Computed values

Crystal, System, Method, Remark, Result
Si(001)-(2×1):Cl surface, "band of the antisymmetric Ge-H stretch of GeH3 bonded to Ge (2 modes per cell) at the reacting site after the step GeH4(g) + Cl* → GeH3* + HCl(g) (at a surface Ge atom next to Si), 2.4 nm² cell", r2SCAN+rVV10, the product may have lower forms, harmonic wavenumber (intensity-weighted mean) 2187 cm-1; anharmonic wavenumber (Morse estimate) 2111 cm-1; harmonic wavenumber with D in place of H 1559 cm-1
"SiO2 (amorphous, surface OH: 4.1 nm⁻²)", "band of the umbrella of CH3 bonded to N (mixed with the antisymmetric deformation of CH3 bonded to N; 4 modes per cell) at the reacting site before the step O-H* + O-Hf(C5H5)(NMe2)2* → (O)2Hf(C5H5)(NMe2)* + HNMe2 (earlier: HfCp(NMe2)3 binds at O-H and loses NMe2 as HNMe2), 1.5 nm² cell", rev-vdW-DF2, "such values missed their lab check in r2SCAN+rVV10; one small patch, and a learned potential made the glass", harmonic wavenumber (intensity-weighted mean) 1404 cm-1